InGa2N3(010) surface [Cm], 15.0 Å film; PBE+D3(BJ); ionisation energy: 5.12 eV
GaAl2B3As6 [Cm]; rev-vdW-DF2 (remark: doubtful: it includes the strain energy of another functional's geometry); ΔHf: -0.04 eV per atom
PdTeSe(11-20) surface [P3m1], 3.9 Å film; DFT-PBEsol; ionisation energy: 4.26 eV
InGaAl2Sb4 [R3m]; DFT-PBEsol; lowest optical phonon frequency at Γ (imaginary shown as negative): 30.08 1/cm
ScGa3Al2N6 [P3m1], Sn substituting for Al (site 2 of 2), 25% Sn; DFT-PBE; unit-cell edge length a: 3.257 angstrom; c: 16.14 angstrom; average distance from the dopant site to its 4 nearest neighbors: 2.207 angstrom; relative change in volume per atom: 4.195 %
anatase iridium(IV) oxide(110) surface [I41/amd], 8.2 Å film; SevenNet-l3i5 (machine-learned potential); surface formation energy: 1.21 J/m2
lithium orthotellurate (Li6TeO6) [R-3], (10-11) surface plane, 10.0 Å film; DFT-PBEsol; ionisation energy: 4.99 eV
Li2ClF(110) surface [P4/mmm], 4.8 Å film; DFT-PBE (remark: doubtful: the cells may differ in a second way, such as a distortion that only some of them made, so their differences needn't come from the stated change); surface formation energy: -0.07 J/m2
lithium tetrathiophosphate (Li3PS4) [Fmm2], under -0.75% of biaxial strain in the (110) plane (on the ordered crystal's own axes); DFT-PBE; unit-cell edge length a: 7.837 angstrom; b: 7.992 angstrom; c: 10.12 angstrom
hexagonal GST147 [P-3m1], point defect Ti_Sb (site 1 of 2), 8.33% Ti; rev-vdW-DF2; unit-cell edge length a: 4.285 angstrom; c: 23.55 angstrom; average distance from the dopant site to its 6 nearest neighbors: 2.858 angstrom; relative change in volume per atom: -1.323 %
gallium sesquiselenide (Ga2Se3), (010) slab, about 12 Å thick, with Te for the outermost Se; DFT-PBE; average nearest-neighbour interatomic distance: 2.423 angstrom; geometric thickness (center to center of the outermost atoms): 10.91 angstrom; nearest-neighbor distance between a substituted site and the rest of the film: 2.532 angstrom
Cd2SeTe [P3m1], (11-20) surface, 8.9 Å film; PET-MAD-S 1.6 (machine-learned potential); surface formation energy: 0.24 J/m2
BiSbSeTe2 [Pm]; PBE+D3(BJ); cell volume per atom: 30.6 Å3/atom
HfZr2CN2 [Immm]; DFT-PBE; cell volume per atom: 12.3 Å3/atom
B1 lithium chloride, point defect Mg_Li, 1 in 27; DFT (r2SCAN); total spin moment ms of the cell: 1 Bohr magnetons; largest atomic spin magnetic moment: 0.324 Bohr magnetons
SrAlGe(11-20) surface [P-6m2], 6.5 Å film; DFT (r2SCAN) (remark: doubtful: it includes the strain energy of another functional's geometry); surface formation energy: 0.88 J/m2